Calculated properties

| Compound | Space group | Case | Method | Result |
|---|---|---|---|---|
| tetragonal FePt2(001) | I4/mmm | thickness t = 22.6 Å | DFT-PBEsol | WF 5.26 eV |
| tetragonal CuCd2AlS4 | I-4 | - | DFT-r2SCAN | stiffness matrix element C33 87.56 GPa; stiffness matrix element C44 35.90 GPa; Voigt-Reuss-Hill Poisson ratio ν_VRH 0.344; aggregate compressional wave velocity VP 4.984 km/s; S-wave velocity of the polycrystalline material 2.430 km/s; Debye temperature (elastic) 291.9 K |
| tetragonal LaYIn6 | P4/mmm | K atom occupying a La lattice site, 1 in every 4 substituted | DFT-r2SCAN | lattice constant a 4.705 Å; lattice parameter c 9.378 Å; average nearest-neighbor distance at the 12-coordinate dopant site 3.338 Å; relative change in volume per atom 0.399 % |
| rhombohedral AgCuNiSn | R-3m | - | DFT-PBEsol | volume per atom 14.6 Å³ per atom |